Computed values

## SnHf₂S₂Se₄ (P3m1, no. 156), 2 GPa
OFR2 results
average electron effective mass: 0.43 m0

## Mn₂HfSr₃O₉ (P-3m1, no. 164)
DFT (r2SCAN) results
remark: doubtful
average electron effective mass: 0.59 m0

## cubic TaAgO₃
DFT-PBEsol results
average electron effective mass: 0.32 m0

## LuLi₂NaP₂ (P-3m1, no. 164)
DFT (r2SCAN) results
average electron effective mass: 0.45 m0